α-cristobalite SiO2(101) surface with 4.9 single silanol groups per nm², band of the bend of CH bonded to two C and Hf (mixed with the C-C stretch of CH bonded to two C and Hf; the highest in wavenumber of 6 such; 4 modes per cell) at the reacting site after the step O-H* + HfCp2Me2 → O-Hf(C5H5)2Me* + CH4, lateral cell size 1.6 nm² / r²SCAN+rVV10 (remark: not checked against measurements; the product may have lower forms) / infrared intensity per cell for polarization perpendicular to the surface 3.2 km/mol
β-Si3N4(0001) surface terminated with 6.0 NH2 and 6.0 NH per nm², band of the scissor of NH2 bonded to Hf and Si (3 modes per cell) at the reacting site before the step N-HfCl3* + N2H4 → N-HfCl2(NHNH2)* + HCl (earlier: HfCl4 binds at N-H and loses Cl as HCl), lateral cell size 1.5 nm² / PBEsol (remark: not checked against measurements; rough, from few k-points) / in-plane infrared intensity Ix + Iy per cell 16 km/mol
clean Si(001)-2×1, band of the Sn-H stretch of SnH bonded to three Si (one mode per cell) at the reacting site after the step GeH4(g) → GeH3* + H* (at the two atoms of one dimer (bare Si and bare Sn)), 2.4 nm² cell / r²SCAN+rVV10 (remark: not checked against measurements; the product may have lower forms) / infrared intensity per cell for polarization perpendicular to the surface 33 km/mol